{"compound": "Ti5MoZn4", "space_group": "P4/mmm", "system": "(110) surface, 8.9 Å film", "method": "DFT (PBEsol)", "surface energy [J/m²]": 2.10}
{"compound": "Al1 In1 Se2(110) surface", "space_group": "P-1", "system": "thickness t = 14.1 Å", "method": "HISS", "conduction band minimum below the vacuum level [eV]": 3.85}
{"compound": "Ba4 La1 O12 Sn3", "space_group": "Im-3m", "system": "neutral Ba vacancy (VBa), pure-element reservoirs, 40-atom supercell", "method": "DFT (r2SCAN)", "remark": "doubtful: it includes the strain energy of another functional's geometry", "formation energy [eV]": 9.57}
{"compound": "Ga1 Nb1 Pd1(110) surface", "space_group": "I4mm", "system": "thickness t = 10.2 Å", "method": "hybrid DFT (HSE06)", "work function φ [eV]": 4.23}
{"compound": "Ca2 S4 Si1", "space_group": "Fddd", "system": "Ca-site Na (NaCa), site fraction 1/8", "method": "HISS", "remark": "doubtful", "net spin magnetisation per cell [μ_B]": 1}
{"compound": "Pd1 Pt1 Zr6(100) surface", "space_group": "I4/mmm", "system": "thickness t = 4.7 Å", "method": "hybrid DFT (HSE06)", "work function φ [eV]": 3.84}
{"compound": "Co2 Ga3 V1", "space_group": "P4/mmm", "system": "Ga-site Si (Si_Ga) (13-fold site), site fraction 1/12", "method": "DFT (r2SCAN)", "energy of substitution [eV]": -0.58}
{"compound": "Ge1 Hf1 O8 Sn2", "space_group": "Cmmm", "method": "vdW-DF3-opt2", "reciprocal of the direction-averaged inverse hole effective mass [mₑ]": 1.700}
{"compound": "Mg2Y6C", "space_group": "C2/m", "method": "PET-MAD-S 1.6 (machine-learned potential)", "remark": "doubtful", "B0 [GPa]": 51}
{"compound": "Hg1 S2 Sn1(11-20) surface", "space_group": "P-3m1", "system": "thickness t = 7.3 Å", "method": "DFT (r2SCAN)", "conduction band minimum below the vacuum level [eV]": 3.98}
{"compound": "Ca1 Ir1 Pt1 Si2(100) surface", "space_group": "P4/nmm", "system": "thickness t = 4.1 Å", "method": "hybrid DFT (HSE06)", "N(E) within ~0.2 eV of EF [states/eV per atom]": 0.212}
{"compound": "Ga2 Ge4 La3", "system": "(001)-oriented film, film thickness ~8 Å, plane indexed on the ordered lattice, Sn replacing the outermost Ga atoms", "method": "DFT (PBEsol)", "mean nearest-neighbour (NN) spacing [Å]": 2.739, "vertical height h between the lowest and highest atoms [Å]": 6.467, "first-neighbor distance from a substitutional site to the film's host atoms [Å]": 2.612}
{"compound": "As1 C2 Ti3", "space_group": "P63/mmc", "system": "neutral interstitial As (As_i), pure-element reservoirs, 48-atom supercell", "method": "hybrid DFT (HSE06)", "remark": "doubtful: it includes the strain energy of another functional's geometry", "formation energy [eV]": 5.00}
{"compound": "Au2 Ba1 O2", "space_group": "I41/amd", "system": "neutral H interstitial defect (H_i), pure-element reservoirs, 30-atom supercell", "method": "DFT (PBEsol)", "formation energy [eV]": 0.52}
{"compound": "Al1 Gd1 H6", "space_group": "R-3m", "method": "hybrid DFT (HSE06)", "net spin moment [μ_B/atom]": 0.88}
{"compound": "Mo1 N4 Sc3(010) surface", "space_group": "P2/c", "system": "thickness t = 12.4 Å", "method": "DFT (PBEsol)", "work function φ [eV]": 2.24}
{"compound": "MgCu3Zn2", "system": "(10-10) film, about 11 Å thick, with Pt for the outermost Cu", "method": "vdW-DF2", "N(E) within ~0.2 eV of EF [states/eV per atom]": 0.310}
{"compound": "C1 Hf1 Ru3", "space_group": "Pm-3m", "system": "C-site F (FC), site fraction 1/8", "method": "r2SCAN+SOC", "energy of substitution [eV]": 3.42}
{"compound": "Fr2 I6 Pt1", "system": "(111)-oriented film, film thickness ~13 Å, plane indexed on the ordered lattice, Rb replacing the outermost Fr atoms", "method": "hybrid DFT (HSE06)", "computed band gap Eg [eV]": 1.56}
{"compound": "HfZrTiN2", "space_group": "Cm", "method": "DFT (PBEsol)", "cell volume per atom [A^3/atom]": 13.0}
{"compound": "Al1 Mg4 Sn1", "space_group": "P4/mmm", "system": "neutral H interstitial defect (H_i), 24 atoms per supercell", "method": "DFT (r2SCAN)", "N(E) within ~0.4 eV of EF [states/eV per atom]": 0.280}
{"compound": "Cu1 O1", "space_group": "P42/mmc", "system": "Cu-site Pd (PdCu), 25% Pd-doped", "method": "BEEF-vdW", "N(E) within ~0.4 eV of EF [states/eV per atom]": 0.559}
{"compound": "Ni1 Sn2(010) surface", "space_group": "Pnma", "system": "thickness t = 4.0 Å", "method": "HISS", "remark": "doubtful", "N(E) within ~0.2 eV of EF [states/eV per atom]": 0.494}
{"compound": "D019 Ni3In(0001) surface", "system": "thickness t = 6.2 Å", "method": "HSE12s", "N(E) within ~0.2 eV of EF [states/eV per atom]": 0.200, "largest on-site spin moment [μ_B]": 1.023}
{"compound": "Hf1 N6 Nb1 Ti4", "space_group": "P4mm", "system": "neutral Ti-on-Nb antisite defect (TiNb), 48 atoms per supercell", "method": "HISS", "N(E) within ~0.4 eV of EF [states/eV per atom]": 0.319}
{"compound": "Ga3 La2 Pt4 Zn1", "space_group": "P-4m2", "system": "neutral Pt-on-Ga antisite defect (PtGa) (5-fold site), pure-element reservoirs, 30-atom supercell", "method": "DFT (PBEsol)", "formation energy [eV]": 0.53}
{"compound": "Ba2SrGe6", "space_group": "Immm", "system": "Ta substituting for Sr, 1 in 4", "method": "DFT (r2SCAN)", "⟨dNN⟩ (dopant site, 12-fold coordination) [Å]": 3.045, "volumetric strain based on volume per atom [%]": -2.297}
{"compound": "Cd1 Se2 Sn1", "space_group": "P-1", "system": "neutral Cd vacancy (VCd) (site 1 of 2), pure-element reservoirs, 24-atom supercell", "method": "hybrid DFT (HSE06)", "remark": "doubtful: it includes the strain energy of another functional's geometry", "formation energy [eV]": 1.10}
{"compound": "SrCaO4", "space_group": "C2/m", "system": "(010) surface, 7.1 Å film", "method": "r2SCAN+D4", "VBM depth below vacuum [eV]": 3.79}
{"compound": "Ba1 Cu2 In1", "space_group": "P63/mmc", "method": "MACE-MPA-0 (machine-learned potential)", "G_Hill [GPa]": 18.21, "modulus of elasticity (Hill average) [GPa]": 47.08, "elastic stiffness constant C11 [GPa]": 84.87, "elastic stiffness constant C12 [GPa]": 47.87, "elastic stiffness constant C13 [GPa]": 14.01, "elastic stiffness constant C33 [GPa]": 47.80}
{"compound": "Cl1 H1 K2 O1(010) surface", "space_group": "P21/m", "system": "thickness t = 8.3 Å", "method": "DFT (r2SCAN)", "surface energy [J/m²]": 0.30}
{"compound": "Ag2 Ga2 S1 Te3", "space_group": "C2", "method": "DFT (r2SCAN)", "me* [mₑ]": 0.10}